MgZnGaPN4 [Pc] by r2SCAN → bulk modulus B_0 184 GPa